Mo1 S2, knocked-on sulfur atom, 2H structure, 3-fold Mo coordination, 150 atoms per simulation cell, 0 K, r2SCAN+rVV10 lattice, initial velocity ≈3° from [10-10] and 65° from one of the atom's outgoing bond vectors, along a line missing the Mo 3.7 Å ahead by 1.4 Å, single 15.7 eV recoil event / RPBE on r2SCAN geometries (remark: not checked against measurements) / energy stored in the relaxed damage: 5.85 eV
4H-SiC, complex formed by a vanadium dopant on a Si site and a Cl dopant on a C site, 4H polytype, charge +1, spin 3/2, on the quasi-cubic site of C and the quasi-cubic site of Si, about Cs symmetry, nucleus: Si with 4 C at 1.85 to 1.93 Å, 2.7 Å from the atom with the most spin, mean of 2 alike / PBEsol on HSE06 geometries (remark: the isotropic part lacks core polarization) / isotropic ²⁹Si hyperfine coupling a: -14.2 MHz / axial ²⁹Si hyperfine coupling b (A∥ = a + 2b): -0.56 MHz
Mg interstitial in a-ZrSiO₄, q = +2 e, averaged over the simulation cells / DD-PBE0 on r2SCAN geometries (remark: not checked against measurements; a learned potential made the glass) / barrier to migrate 10 Å from its lowest site: 1.95 eV
aminated (001) surface of monoclinic HfO₂ with 3.8 bridging NH₂ and 3.8 bridging OH groups per nm², C atom (in C5HF6O2; bonded to O and 2 C; one of 2 alike) of reacted hexafluoroacetylacetone (enol) (split into C5HF6O2 (on Hf) and H (on O)), surface coverage 0.95 nm⁻² / HSE06 ΔSCF on r2SCAN+rVV10 geometries (remark: its lab check passed, but had no case like this; the surface is metastable, as it has a lower form; other products may be lower; less sure, as electrons probably drifted into a level that the hole pulls down) / core-level C 1s binding energy (from the vacuum level of the adsorbate-free surface, calibrated to one measured line): 292.24 eV
CHCC adsorbed on the Ir (100) facet / r2SCAN+rVV10//rev-vdW-DF2 (remark: the same calculation in rev-vdW-DF2 missed its lab check) / formation energy (against CH4(g) and H2(g)): 4.00 eV
BN (F-43m), C on B's site next to C on B's site, charge -1, spin 1/2, about C1 symmetry, nucleus: C with 1 C at 1.45 Å and 3 N at 1.47 to 1.49 Å, part of the defect, 1.45 Å from the atom with the most spin / DD-PBE0 on HSE06 geometries (remark: this charge is never the stable one) / isotropic ¹³C hyperfine coupling a: -19.6 MHz / axial ¹³C hyperfine coupling b (A∥ = a + 2b): -2.96 MHz / net spin on the atom (in its Voronoi cell): 0.005 electrons
reaction NH* + O* → OH* + N* on Al/Cu-terminated θ-CuAl2(101) / optB88-vdW//rev-vdW-DF2 (remark: the same calculation in rev-vdW-DF2 missed its lab check) / activation barrier from the separately adsorbed reactants: 1.47 eV
amorphous indium gallium zinc oxide with an atomic ratio of In:Ga:Zn = 1:4:1, O atom (bonded to 1 In, 1 Ga and 1 Zn; 1.77 Å from the defect) at interstitial H (charge -1; as a hydroxyl; nearest metals Ga at 2.3 Å, Zn at 2.6 Å, Ga at 2.6 Å, In at 2.8 Å and Zn at 2.9 Å) / LAK on r2SCAN geometries (remark: such values missed their lab check; a learned potential made the glass; metals trap two of the electrons, and in HSE06 such forms are almost never as stable as charge +1; includes a lasting rearrangement of the glass) / quadrupole coupling C_Q of ¹⁷O: -3.21 MHz
cubic Cu (No. 225), arsenic atoms randomly occupying copper lattice sites, c = 12.0/100 per lattice site / r2SCAN on PBEsol geometries / density of states at the Fermi level: 0.29 states/(eV atom)
Ru(0001), with a quarter layer of O in hcp hollows (2×2), C atom (bonded to 3 H and C) of intact adsorbed Pt(MeCp)Me3, coverage 0.99 per nm² / r2SCAN+rVV10 (remark: partly dissociated, with a bond stretched by over 18%) / height above the adsorbate-free surface's top heavy atom: 2.4 Å
reaction Pt(MeCp)(CH3)3(g) + 41/2 O3(g) → Pt(s) + 9 CO2(g) + 11/2 H2(g) + 41/2 O2(g) + 5/2 H2O(g) / CCSD(T) with measured sublimation enthalpies / reaction enthalpy at 298 K: -76.64 eV
amorphous ZrO2, reaction Zr-O + HBr → Zr-Br + H-O of one molecule with one Zr-O bond, at one 2.01 Å bond picked for a low product, with the attacked Zr bonded to 7 O, and the leaving O to 2 Zr at an angle of 146° to the bond, in the product / r2SCAN+rVV10 (remark: a learned potential made the glass; other bonds change too; the molecule falls apart with no barrier; the attacked bond doesn't fully break) / distance from the attacked Zr to the leaving O: 2.16 Å / distance from the attacked Zr to the molecule's Br: 3.03 Å / distance from the molecule's Br to the transferred H: 3.69 Å / distance from the leaving O to the transferred H: 0.97 Å
β-Si3N4(0001) with 6.0 F and 6.0 NH per nm², Al atom (bonded to 3 Cl, and to F of the surface) of intact adsorbed AlCl3, coverage 0.67 per nm² / r2SCAN ΔSCF on r2SCAN+rVV10 geometries (remark: its lab check passed, but had no case like this; its calibration, in a metal, may not carry over) / core-level Al 2p3/2 binding energy (from the vacuum level of the adsorbate-free surface, calibrated to one measured line): 81.00 eV
bare Si0.5Ge0.5(100), with buckled dimers (p(2×2)), C atom (bonded to 3 H and C; one of 2 alike) of intact adsorbed ZnEt2, coverage 0.82 per nm² / r2SCAN on r2SCAN+rVV10 geometries (remark: one random arrangement of the alloy; at best metastable, as a reacted form is lower) / Bader charge of C (ground state): 0.10 e / Bader charge of C (with the core hole, counting its charge): -1.10 e / adsorbate's gain of Bader electrons with the core hole (which overstates the charge transfer): 0.13
amorphous indium gallium zinc oxide with an atomic ratio of In:Ga:Zn = 1:1:2, Zn atom (bonded to 5 O at 1.93 to 2.16 Å), defect-free, melt-quenched sample 8 / LAK on r2SCAN geometries (remark: such values missed their lab check; a learned potential made the glass) / quadrupole coupling C_Q of ⁶⁷Zn: 27.8 MHz
pristine tungsten (110) substrate, O atom (in C4H10O2P; bonded to H and P, and to W of the surface) of reacted BuPO3H2 (split into C4H10O2P (on W) and OH (on W)), surface coverage 0.67 nm⁻² / r2SCAN ΔSCF on r2SCAN+rVV10 geometries (remark: not checked against measurements; other products may be lower) / core-level O 1s binding-energy shift (relative to O bonded to H and P in gaseous BuPO3H2, after adding the adsorbate-free surface's work function): -1.52 eV / initial-state part of the O 1s shift (relative to O bonded to H and P in gaseous BuPO3H2, after adding the adsorbate-free surface's work function): 1.66 eV / final-state (screening) part of the O 1s shift (relative to O bonded to H and P in gaseous BuPO3H2, after adding the adsorbate-free surface's work function): -3.18 eV
elementary step *CH₃NCH₂ → *CH₃NCH + *H over Sc/Si-terminated ScSi(010) (lattice parameters ordered c < a < b) / rev-vdW-DF2 (remark: not checked against measurements) / reaction energy (each species adsorbed separately): 0.04 eV
cubic ordered Mg₀.₇₅Cd₀.₂₅Te (No. 215), vanadium dopant on a Cd site, atomically ordered alloy / DD-RSH-CAM (remark: this method missed its lab check on levels) / emission width at 300 K (electron capture at charge +1): 0.35 eV
reaction HfCl* → Hf* + Cl* on the Hf/N-terminated HfN(100) surface / harmonic transition-state theory on r2SCAN+rVV10//rev-vdW-DF2 (remark: the same calculation in rev-vdW-DF2 missed its lab check on barriers) / log10 of the forward rate constant in s⁻¹ (200 °C): 4.0 / log10 of the forward rate constant in s⁻¹ (300 °C): 5.5 / log10 of the forward rate constant in s⁻¹ (400 °C): 6.6 / log10 of the backward rate constant in s⁻¹ (300 °C, per site at unit coverages): 9.8
α-quartz SiO2 (P3221), S on O's site next to interstitial F, charge +1, C1 symmetry / DFT (r2SCAN) / bond length F-S (at the defect): 1.623 Å / net spin moment: 0 μB
Si₃N₄ on polar-face Al₀.₂₅Ga₀.₇₅N, Si atom (bonded to 3 N at 1.74 to 1.82 Å and 1 Si at 2.44 Å; 1.8 Å from the defect's centre; 4.6 Å into the amorphous Si3N4 from the interface at the metal face (0001) of Al0.25Ga0.75N) at an N vacancy (charge +1; 5.3 Å into the amorphous Si3N4 from the interface at the N face (000-1) of Al0.25Ga0.75N) in a stack / PBEsol ΔSCF on HSE06 geometries (remark: atoms' shifts narrowly missed their lab check; one small model of the interface; includes a wider rearrangement of the stack; the frozen core made Si's shifts 12% too large in test molecules) / core-level Si 2p binding-energy shift (relative to the mean line inside the amorphous Si3N4 without the defect): -0.68 eV / initial-state part of the Si 2p shift (relative to the mean line inside the amorphous Si3N4 without the defect): -0.25 eV / final-state (screening) part of the Si 2p shift (relative to the mean line inside the amorphous Si3N4 without the defect): -0.43 eV
Zn₂SiO₄ in non-crystalline form, reaction Si-O + NH3 → Si-NH2 + H-O of one molecule with one Si-O bond, at one 1.65 Å bond selected for low product energy, attacked Si coordinated by 4 O, leaving O by 1 Si and 2 Zn, its other bonds at 119° and 123° to the breaking bond / transition-state theory on r2SCAN+rVV10 (remark: not checked against measurements; a learned potential made the glass; other bonds change too; may be several orders of magnitude too high; the search is unsure in glasses with a metal; rough, as the saddle's unstable mode wasn't resolved; no tunnelling or back reaction) / log10 of the rate per bond in s⁻¹ (in equilibrium with the gas at 1 bar, 25 °C): -24.7
pristine aluminum (111) substrate, O atom (in C6H5CoO; bonded to C) of the adsorbed product of the step CoCp(CO)2 → Co(C5H5)(CO)* + CO*, surface coverage 0.91 nm⁻² / RPBE ΔSCF on r2SCAN+rVV10 geometries (remark: not checked against measurements; the product may have lower forms) / core-level O 1s binding-energy shift (relative to O bonded to C in gaseous CoCp(CO)2, after adding the adsorbate-free surface's work function): -2.55 eV
a parallel bilayer of GaSe-type AlSe in AbbA BccB stacking, sites lettered from the bottom, anions in capitals / rev-vdW-DF2 (remark: not checked against measurements) / valence band maximum relative to the vacuum above: -5.781 eV / conduction band minimum relative to the vacuum above: -4.123 eV